Q: What does r2SCAN+D3 give for Be5 F12 Li1 N1 O1(100) (space group C2)?
A: The surface formation energy is 0.3 J m⁻².

Task: estimate the r2SCAN+rVV10 result for In1 Sb3 Te6(101) (space group P2₁/m).
Answer: surface formation energy 0.3 J m⁻²

Q: What does DFT (PBEsol) give for Hf2 O1(11-20) (space group P-31m)?
A: The surface formation energy is 2.0 J m⁻².

Q: What does DFT (r2SCAN) give for the (101) facet of PZT 50/50 (Pb₂ZrTiO₆) (space group P4mm)?
A: The surface formation energy is 1.0 J m⁻².

Task: estimate the r2SCAN+rVV10 result for the (011) facet of cesium lead trifluoride (CsPbF₃) (space group Amm2).
Answer: surface formation energy 0.2 J m⁻²

Q: What does DFT (r2SCAN) give for Os2 Ru1 Zr6(109) (space group I4/mmm)?
A: The surface formation energy is 1.8 J m⁻².

Task: estimate the DFT (r2SCAN) result for Au1 Ca1 Ga1(101) (space group Pnma).
Answer: surface formation energy 0.7 J m⁻²

Q: What does DFT (r2SCAN) give for Ge1 Ti3(010) (space group Cmcm)?
A: The surface formation energy is 1.8 J m⁻².

Task: estimate the r2SCAN+rVV10 result for Au1 Cd1 Cs6(122) (space group Amm2).
Answer: surface formation energy 0.1 J m⁻²

Q: What does DFT (r2SCAN) give for the (10-11) surface of 4H-Ge (space group P63/mmc)?
A: The surface formation energy is 1.2 J m⁻².
Experiment gives Ge (Fd-3m) a surface energy of 1.06 J/m² ({111} implied).

Task: estimate the DFT (r2SCAN) result for the (001) facet of tantalum oxyphosphate (TaO(PO₄)) (space group P4/n).
Answer: surface formation energy 0.6 J m⁻²

Task: estimate the DFT (r2SCAN) result for α-tungsten monoboride(110).
Answer: surface formation energy 2.5 J m⁻²

Task: estimate the r2SCAN+rVV10 result for the (0001) surface of CdTiSnSe4Br2 (space group P3m1) (another cut).
Answer: surface formation energy 0.1 J m⁻²

Q: What does r2SCAN+rVV10 give for the (0001) surface of SbAsTe2Se (space group P3m1)?
A: The surface formation energy is 0.2 J m⁻².

Q: What does DFT (r2SCAN) give for the (110) surface of Fe8Co7Ni (space group P4/mmm)?
A: The surface formation energy is 2.5 J m⁻².

Q: What does r2SCAN+rVV10 give for Bi2 Sb1 Te1(10-17) (space group R-3m)?
A: The surface formation energy is 0.4 J m⁻².